First-principles data

| compound | case | method | remark | result |
|---|---|---|---|---|
| amorphous ternary oxide containing indium and zinc in a mole ratio of 1 to 2 | Zn atom (bonded to 4 O at 1.96 to 2.04 Å), defect-free, quenched sample 6 | LAK on r2SCAN geometries | such values missed their lab check; a learned potential made the glass | nuclear quadrupole coupling constant C_Q of ⁶⁷Zn -6.7 MHz |
| amorphous phase of In-Ga-Zn-O with 2:1:3 cation stoichiometry | Zn atom (bonded to 4 O; 3.84 Å from the defect) at interstitial H (charge -1; as H on metal; nearest metals Zn at 1.7 Å, Ga at 1.8 Å, In at 2.6 Å, Ga at 3.0 Å and Zn at 3.0 Å) | HSE06 on r2SCAN geometries | such values missed their lab check; a learned potential made the glass; usually not the lowest form at this charge | nuclear quadrupole coupling constant C_Q of ⁶⁷Zn 14.3 MHz |
| amorphous ternary oxide containing gallium and zinc in a mole ratio of 1 to 2 | Zn atom (bonded to 4 O; 3.15 Å from the defect) at an O vacancy (charge +2; the missing O was bonded to 1 Ga and 2 Zn; nearest metals Zn at 2.3 Å, Zn at 2.6 Å, Ga at 2.9 Å, Zn at 3.1 Å and Zn at 3.1 Å) | LAK on r2SCAN geometries | such values missed their lab check; a learned potential made the glass | nuclear quadrupole coupling constant C_Q of ⁶⁷Zn 22.7 MHz |
| amorphous ternary oxide containing indium and zinc in a mole ratio of 1 to 5 | Zn atom (bonded to 4 O; 3.21 Å from the defect) at interstitial H (charge -1; as H on metal; nearest metals Zn at 1.7 Å, Zn at 1.7 Å, Zn at 2.9 Å, Zn at 3.1 Å and Zn at 3.2 Å) | LAK on r2SCAN geometries | such values missed their lab check; a learned potential made the glass; usually not the lowest form at this charge | nuclear quadrupole coupling constant C_Q of ⁶⁷Zn -23.0 MHz |
| amorphous ternary oxide containing gallium and zinc in a mole ratio of 1 to 5 | Zn atom (bonded to 4 O; 3.84 Å from the defect) (the higher in coupling of 2 such) at an O vacancy holding one H (charge -1; as H on metal; the missing O was bonded to 1 Ga and 2 Zn; nearest metals Ga at 1.5 Å, Zn at 1.5 Å, Zn at 1.9 Å, Zn at 3.1 Å and Zn at 3.2 Å) | r2SCAN | such values missed their lab check; a learned potential made the glass; it may ionize in a larger cell; metals trap two of the electrons, and in HSE06 such forms are almost never as stable as charge +1 | nuclear quadrupole coupling constant C_Q of ⁶⁷Zn 31.5 MHz; quadrupolar asymmetry 0.47 |
| amorphous ternary oxide containing indium and zinc in a mole ratio of 1 to 3 | Zn atom (bonded to 4 O at 1.89 to 2.05 Å), defect-free, quenched sample 7 | r2SCAN with semicore states | such values missed their lab check; a learned potential made the glass | nuclear quadrupole coupling constant C_Q of ⁶⁷Zn -22.9 MHz |
| amorphous phase of In-Ga-Zn-O with 1:3:6 cation stoichiometry | Zn atom (with a share of the trapped electrons; neighbours O at 2.02, 2.03 and 2.05 Å; nearest metal Zn at 2.43 Å; 2.4 Å from the defect) at an O vacancy (charge 0; the missing O was bonded to 1 Ga and 3 Zn; nearest metals Zn at 1.5 Å, Ga at 2.2 Å, Zn at 2.4 Å, Zn at 2.6 Å and Ga at 3.1 Å) | LAK on r2SCAN geometries | such values missed their lab check; a learned potential made the glass; it may ionize in a larger cell | nuclear quadrupole coupling constant C_Q of ⁶⁷Zn 17.3 MHz; quadrupolar asymmetry 0.80 |
| amorphous In-Zn oxide (In:Zn = 1:1) | Zn atom (bonded to 4 O; 2.39 Å from the defect) at interstitial H (charge -1; as H on metal; nearest metals Zn at 1.6 Å, In at 2.0 Å, Zn at 2.4 Å, Zn at 2.7 Å and Zn at 3.1 Å) | HSE06 on r2SCAN geometries | such values missed their lab check; a learned potential made the glass; usually not the lowest form at this charge; includes a lasting rearrangement of the glass | nuclear quadrupole coupling constant C_Q of ⁶⁷Zn -22.6 MHz |
| amorphous ternary oxide containing gallium and zinc in a mole ratio of 1 to 1 | Zn atom (bonded to 4 O at 1.88 to 2.21 Å), defect-free, quenched sample 3 | LAK on r2SCAN geometries | such values missed their lab check; a learned potential made the glass | nuclear quadrupole coupling constant C_Q of ⁶⁷Zn -38.2 MHz |